Computed values

When a neutral O interstitial in Y2Zn5Si [P21/m] (32-atom cell, from the pure elements) is calculated with MACE-MPA-0 (machine-learned potential), the formation energy is -3.7 eV.
We ran PET-OMat-S+D3(BJ) (machine-learned potential) on a neutral In-on-P antisite (site 5 of 5) in In2Al3P5 [Cm] (30-atom cell, from the pure elements) and found that its formation energy is 3.8 eV.
We ran PET-OMat-S (machine-learned potential) on neutral V_Pd in PtPdCu6 [P4/mmm] (32-atom supercell, referenced to the pure elements) and found that its formation energy is 1.8 eV.
We ran PBEsol on neutral Nb_Ta in Ta2Nb4CN5 [P-6m2] (48-atom supercell, referenced to the pure elements) and found that its formation energy is 0.0 eV.
We ran PBEsol on neutral V_Sn (site 2 of 3) in SnGe [P2_1] (tin-rich, 24 atoms/cell) and found that its formation energy is 1.8 eV.
We ran HSE06 on neutral Hg_I in Cu2HgI4 [P-42m] (28-atom supercell, referenced to the pure elements) (remark: doubtful: it includes the strain energy of another functional's geometry) and found that its formation energy is 1.9 eV.
When neutral S_i in Tl2PbHfS4 [C2/c] (32-atom supercell, referenced to the pure elements) is calculated with r2SCAN, the formation energy is 1.2 eV.
We ran r2SCAN on a neutral Al-on-Ge antisite (site 1 of 2) in La2AuAl6Ge4 [R-3m] (52-atom cell, from the pure elements) and found that its formation energy is 1.0 eV.